* La3Pd4 [R-3]: DFT-r2SCAN lattice parameter a 14.02 angstrom, c-axis length 5.803 angstrom